Compound	System	Method	Remark	Result
hydroxylated m-ZrO2(-111), bridging OH coverage 4.5 nm⁻²	reaction Ru(acac)3 → Ru(acac)2* + acac* (Ru(acac)3 = tris(acetylacetonato)ruthenium), 1.33 nm² supercell	optB88-vdW//r2SCAN+rVV10	r2SCAN+rVV10 missed its lab check on barriers	transition-state level, with the zero of energy at the separated reactants -0.61 eV
bare Co(0001)	HfCl4 adsorbed on a full inhibitor layer of trimethoxy(propyl)silane (bound by Si(nPr)(OMe)3 → SiC6H15O3* + ½ H2; 1.4 per nm²), less one molecule per cell,, 1.47 nm² cell	transition-state theory on r2SCAN+rVV10	not checked against measurements; the inhibitors move aside, over an unknown barrier; with estimated vibrations	Arrhenius E_des for intact molecular desorption at 250 °C 2.29 eV; log10(ν_des / s⁻¹) for desorption of the intact molecule at 250 °C 17.5; common logarithm of k_des in s⁻¹ for the molecularly adsorbed species leaving intact at 150 °C -9.8; common logarithm of k_des in s⁻¹ for the molecularly adsorbed species leaving intact at 250 °C -4.6; common logarithm of k_des in s⁻¹ for the molecularly adsorbed species leaving intact at 350 °C -1.0
bare amorphous HfO2 surface	bis(ethylbenzene)molybdenum adsorbed, lateral cell area 1.19 nm², under 10 Pa of gas	transition-state theory on ωB97M-V//r2SCAN+rVV10	not checked against measurements; crowded by its periodic images; one patch of a glass that a learned potential made	log10 of the equilibrium fractional coverage of the molecular (non-dissociated) precursor state at 250 °C, ignoring its reactions -0.1
methylated a-SiO2 representing SiOCH, with surface densities of 2.8 nm⁻² for Si-CH3 and 1.4 nm⁻² for OH	reaction O-[C3H9Si]* + Ir(MeCp)(chd) → O-Ir(chd)* + [C3H9Si]MeCp (Ir(MeCp)(chd) = (1,3-cyclohexadiene)(methylcyclopentadienyl)iridium) at a full inhibitor layer of (dimethylamino)trimethylsilane (bound by SiMe3(NMe2) + H* → SiC3H9* + C2H7N; 0.7 per nm²), lateral cell area 1.45 nm², under 10 Pa of gas	transition-state theory on HSE06-D3(BJ)//r2SCAN+rVV10	not checked against measurements; a higher saddle may lie on the way; one patch of a glass that a learned potential made; the slab may have a lower form; with estimated vibrations	lg(r_net / s⁻¹) per site, competing pathways excluded, T = 150 °C -35.7; lg(r_net / s⁻¹) per site, competing pathways excluded, T = 250 °C -29.1; lg(r_net / s⁻¹) per site, competing pathways excluded, T = 350 °C -24.6
amorphous MoO3 with 4.1 OH per nm² (a model of molybdenum's native oxide)	reaction O-H* + MoO2Cl2 → O-MoO2Cl* + HCl at a full inhibitor layer of bis(dimethylamino)dimethylsilane (bound by SiMe2(NMe2)2 + H* → SiC4H12N* + C2H7N; 2.0 per nm²), less one molecule per cell,, 1.46 nm² cell	r2SCAN+rVV10	one patch of a glass that a learned potential made	reacting H-Cl distance at the transition state 1.44 Å; reacting Mo-O distance at the transition state 1.93 Å; reacting O-H distance at the transition state 1.34 Å; reacting Mo-Cl distance at the transition state 2.84 Å
bare TiN(100)	reaction [C2H6N]* + Mo(cht)(CO)3 → [C2H6N]Mo(cht)(CO)2* + CO (Mo(cht)(CO)3 = tricarbonyl(cycloheptatriene)molybdenum) at a full inhibitor layer of bis(dimethylamino)dimethylsilane (bound by SiMe2(NMe2)2 → SiC4H12N* + C2H6N*; 1.1 per nm²), less one molecule per cell,, 1.78 nm² cell, gas at 10 Pa	transition-state theory on r2SCAN+rVV10	not checked against measurements; a spectator ligand has slipped on or left its metal; an unconfirmed saddle; other bonds change too; with estimated vibrations	log10 of the frequency factor for reaction of the adsorbed molecule in s⁻¹ at 250 °C 13.1; log k (base 10, k in s⁻¹) for the surface reaction from the adsorbed state at 250 °C -15.7
clean Ru(0001)	tetrakis(dimethylamido)hafnium adsorbed on a full inhibitor layer of diethyl disulfide (bound by Et2S2 → 2 C2H5S*; 2.5 per nm²), less one molecule per cell,, 1.57 nm² supercell	r2SCAN+rVV10	-	nearest-neighbor distance from the molecule's Hf to inhibitor S 3.16 Å; shortest Hf–Ru distance between the molecule and the surface (Hf in the molecule, Ru in the surface) 3.36 Å; shortest N–Ru distance between the molecule and the surface (N in the molecule, Ru in the surface) 2.19 Å; elevation of the precursor's Hf above the highest non-hydrogen atom of the undisturbed layer -0.8 Å; Q_Bader(adsorbate) 0.01 e
O-precovered Mo(110) (θ = 0.5 ML, threefold hollows, 2×1 structure)	reaction Hf(NMe2)4 → HfC6H18N3* + C2H6N* (Hf(NMe2)4 = tetrakis(dimethylamido)hafnium) at a full inhibitor layer of aniline (bound by aniline → C6H6N* + ½ H2; 3.9 per nm²), less one molecule per cell,, 1.82 nm² supercell	optB88-vdW//r2SCAN+rVV10	not checked against measurements; from a constrained structure, not a true saddle; the inhibitors move aside, over an unknown barrier; the top may be a constrained point on the way into the layer	transition-state level, with the zero of energy at the separated reactants 0.85 eV
amorphous InGaZnO4 with 6.9 OH per nm²	reaction Hf(OtBu)4 → Hf(OtBu)3* + OtBu* (with one of the surface's OH pulled off it and onto the Hf in the product's settled form; Hf(OtBu)4 = tetrakis(tert-butoxo)hafnium), 2.33 nm² cell, gas at 10 Pa	transition-state theory on ωB97M-V//r2SCAN+rVV10	r2SCAN+rVV10 missed its lab check on sticking probabilities; a lower path may exist; includes a rearrangement of the surface; one patch of a glass that a learned potential made; the adsorbed molecule has a nearly broken bond; the product can fall back, so it assumes a further step that takes 1 s; the slab has a lower form; with estimated vibrations	lg(r_net / s⁻¹) per site, competing pathways excluded, T = 150 °C -11.9; lg(r_net / s⁻¹) per site, competing pathways excluded, T = 250 °C -9.9; lg(r_net / s⁻¹) per site, competing pathways excluded, T = 350 °C -8.5; lg(r_net / s⁻¹) per site, competing pathways excluded, T = 450 °C -7.6
adsorbate-free (010) face of NiSi (Miller indices referred to the Pnma cell with b shortest)	MoO2Cl2 adsorbed, 1.13 nm² supercell	RPBE//r2SCAN+rVV10	not checked against measurements; a structure isn't fully relaxed; includes a rearrangement of the surface; the adsorbed molecule has a nearly broken bond; the slab has a lower form	E_ads of the molecule (negative = bound) -1.71 eV
clean W(110)	reaction Hf(NMe2)4 → Hf(NMe2)3* + NMe2* (Hf(NMe2)4 = tetrakis(dimethylamido)hafnium) at a full inhibitor layer of 1-hexene (bound by BuCHCH2 → C6H11* + ½ H2; 3.4 per nm²), less one molecule per cell,, lateral cell area 1.48 nm², under 10 Pa of gas	transition-state theory on optB88-vdW//r2SCAN+rVV10	not checked against measurements; with estimated vibrations	log k (base 10, k in s⁻¹) for the surface reaction from the adsorbed state at 250 °C -9.9
OH-terminated a-WO3 (4.1 OH/nm²) as a model for tungsten native oxide	reaction O-H* + Si(nPr)(OMe)3 → O-Si(nPr)(OMe)2* + MeOH (Si(nPr)(OMe)3 = trimethoxy(propyl)silane), lateral cell area 1.46 nm², under 10 Pa of gas	transition-state theory on r2SCAN+rVV10	this method missed its lab check on sticking probabilities; a higher saddle may lie on the way; an approximate top, which may be no true saddle; one patch of a glass that a learned potential made; with estimated vibrations	Arrhenius activation energy of the reaction from the adsorbed state at 250 °C 0.74 eV; log10 of the frequency factor for reaction of the adsorbed molecule in s⁻¹ at 250 °C 11.2; log k (base 10, k in s⁻¹) for the surface reaction from the adsorbed state at 250 °C 4.1; log10 kr (reverse reaction, kr in s⁻¹) at 250 °C -0.1; log10 of the fraction of impinging molecules that react at 250 °C -4.7
bare Cu(110)	reaction MoCl5 → MoCl4* + Cl* at a full inhibitor layer of aniline (bound by aniline → C6H6N* + ½ H2; 3.7 per nm²), less one molecule per cell,, 1.08 nm² cell, gas at 10 Pa	transition-state theory on rev-vdW-DF2//r2SCAN+rVV10	not checked against measurements; other bonds change too; the inhibitors move aside, over an unknown barrier; with estimated vibrations	Arrhenius activation energy of the reaction from the adsorbed state at 400 °C 0.30 eV; log k (base 10, k in s⁻¹) for the surface reaction from the adsorbed state at 400 °C 11.0; log10 kr (reverse reaction, kr in s⁻¹) at 400 °C 11.6; log10 of forward reaction events per site per second at 400 °C, disregarding the reverse reaction 4.1
Ge(100)-(2×1) surface with two H per dimer (one on each atom) versus an amorphous HfO2 surface with 6.7 OH sites per nm²	initial uptake of MoO2Cl2 with no inhibitor, precursor gas at 10 Pa	transition-state theory on HSE06-D3(BJ)//r2SCAN+rVV10 (no better than guessing on published processes)	r2SCAN+rVV10 missed its lab check on sticking probabilities; first steps on ideal surfaces, not a film's selectivity; one patch of a glass that a learned potential made; this approach missed its lab check on selectivity	common logarithm of the H-terminated Ge to HfO2 uptake-rate ratio at T = 550 °C -6.3
native oxide of Co metal (wurtzite CoO(0001) model, 5.7 bridging OH groups per nm²)	reaction [C2H5O]* + Hf(NMe2)4 → NMe2* + [C2H5O]Hf(NMe2)3 (Hf(NMe2)4 = tetrakis(dimethylamido)hafnium) at a full inhibitor layer of ethanol (bound by EtOH + OH* → C2H5O* + H2O; 5.7 per nm²), less one molecule per cell,, 1.40 nm² supercell	HSE06-D3(BJ)//r2SCAN+rVV10	not checked against measurements; from a constrained structure, not a true saddle	transition-state level, with the zero of energy at the separated reactants 0.38 eV; energy barrier with respect to the adsorbed state 1.10 eV
amorphous Si3N4 surface with 4.3 NH2 nm⁻² and 4.3 NH nm⁻²	reaction N-H* + SiCl4 → N-SiCl3* + HCl, lateral cell area 1.16 nm², under 10 Pa of gas	transition-state theory on r2SCAN+rVV10	this method missed its lab check on sticking probabilities; a lower path may exist; an adduct forms first, over the path's highest saddle; its edge-sharing tetrahedra may be unusually reactive; one patch of a glass that a learned potential made; the slab has a lower form	log10 of the fraction of impinging molecules that react at 250 °C -2.9